Calculations on the neutral Cd self-interstitial (Cd<sub>i</sub>) in tetragonal MgCdGe<sub>2</sub>As<sub>4</sub> (space group I-4) (pure-element reservoirs, 32-atom supercell) with DFT (PBE) (remark: doubtful) yield a formation energy of 1.78 eV.
With DFT (PBEsol), we obtain for a neutral vacancy on the Au sublattice (VAu) in L12 Cu<sub>3</sub>Au (32-atom supercell, Au-rich conditions) (remark: doubtful) a formation energy of 1.65 eV.